Calculated properties

ABC thermal ALD cycle for W on W(110) with A = W((CH<sub>3</sub>)<sub>3</sub>CN)2(N(CH<sub>3</sub>)<sub>2</sub>)2, B = HI and C = H<sub>2</sub>, doses: 10 Pa for 2 s then 100 Pa for 10 s then 100 Pa for 10 s, with 5 s purges by a mean-field microkinetic model on r2SCAN+rVV10//rev-vdW-DF2 (worse than guessing on published processes) (remark: this model missed its lab check; the model has no sink for the precursor's carbon, so any that stays limits growth; no growth of W, with solid WC favoured; that may be false, as this functional puts deposition too far uphill) -> net W deposition per ALD cycle at 100 °C 0.00 atoms/nm², net W deposition per ALD cycle at 200 °C 0.00 atoms/nm², net W deposition per ALD cycle at 300 °C 0.00 atoms/nm², net W deposition per ALD cycle at 400 °C 0.00 atoms/nm²